First-principles data

Task: estimate the r²SCAN+rVV10 result for Pm-3m FeCo(110) on Cmcm HfTe5(010).
Answer: interfacial work of separation 1.22 J m-2, closest atomic contact across the interface 2.53 angstrom and Φ(film) − Φ(substrate) 0.523 eV

Q: What does r²SCAN+rVV10 give for R-3c Zr3O(0001) on Pmmn Cu3Al(001)?
A: The interfacial work of separation is 3.65 J m-2, the closest atomic contact across the interface is 2.52 angstrom and the Φ(film) − Φ(substrate) is -0.505 eV.

Task: estimate the r²SCAN+rVV10 result for the tetragonal KAgO(110)/orthorhombic Ta3N5(001) interface.
Answer: interfacial work of separation 1.68 J m-2, closest atomic contact across the interface 2.11 angstrom and interfacial dipole -3.03 eV

Task: estimate the r²SCAN+rVV10 result for Fm-3m Pt(110) on I4/m Nb5Se4(100).
Answer: interfacial work of separation 2.65 J m-2, closest atomic contact across the interface 2.40 angstrom and Φ(film) − Φ(substrate) 1.36 eV

Task: estimate the r²SCAN+rVV10 result for the B2 ErMg(110)/trigonal Sb2Te(0001) interface.
Answer: interfacial work of separation 1.37 J m-2, closest atomic contact across the interface 2.76 angstrom and Φ(film) − Φ(substrate) -0.612 eV

Q: What does r²SCAN+rVV10 give for the rhombohedral SrCN2(11-20)/orthorhombic Sr2Si(100) interface?
A: The interfacial work of separation is 0.811 J m-2, the closest atomic contact across the interface is 2.56 angstrom and the interfacial dipole is -0.317 eV.

Task: estimate the r²SCAN+rVV10 result for the sodalite-type Ca4Al6O13(100)/cubic NaCl(100) interface.
Answer: interfacial work of separation 0.689 J m-2, closest atomic contact across the interface 2.27 angstrom and interfacial dipole -0.116 eV

Task: estimate the r²SCAN+rVV10 result for the β-BeO2H2(001)/tetragonal SnO2(100) interface.
Answer: interfacial work of separation 1.35 J m-2, closest atomic contact across the interface 1.62 angstrom and interfacial dipole -0.793 eV

Q: What does r²SCAN+rVV10 give for the LaOBr(001)–AgMg(110) interface (remark: this method failed a lab check: a work of adhesion's change between two substrates)?
A: The interfacial work of separation is 0.250 J m-2.

Q: What does r²SCAN+rVV10 give for R32 Ni3S2(01-12) on Cmcm KCuO2(010), fit 3 (remark: this method failed a lab check: work of separation)?
A: The interfacial work of separation is 0.822 J m-2.

Task: estimate the r²SCAN+rVV10 result for the trigonal La2O3(01-11)/trigonal Ge2Sb2Te5(0001) interface.
Answer: interfacial work of separation 0.373 J m-2, closest atomic contact across the interface 3.09 angstrom and interfacial dipole -0.274 eV

Task: estimate the r²SCAN+rVV10 result for the hexagonal WN(10-10)/rhombohedral CdCN2(01-12) interface (remark: this method failed a lab check: work of separation).
Answer: interfacial work of separation 0.704 J m-2

Q: What does r²SCAN+rVV10 give for P-6m2 WC(10-10) on R-3m KYS2(10-14), fit 2 (remark: this method failed a lab check: work of separation)?
A: The interfacial work of separation is 0.957 J m-2.

Q: What does r²SCAN+rVV10 give for the hexagonal Hf5Al3N(10-10)/zinc-blende BeTe(110) interface (remark: this method failed a lab check: work of separation)?
A: The interfacial work of separation is 1.18 J m-2.

Q: What does r²SCAN+rVV10 give for the bcc Na(110)/cubic Mo3Ge(100) interface?
A: The interfacial work of separation is 1.54 J m-2, the closest atomic contact across the interface is 3.10 angstrom and the Φ(film) − Φ(substrate) is -1.74 eV.

Task: estimate the r²SCAN+rVV10 result for P63/mmc CuAlO2(10-10) on I4/mmm Sr2TiO4(001).
Answer: interfacial work of separation 0.546 J m-2, closest atomic contact across the interface 2.01 angstrom and interfacial dipole 0.795 eV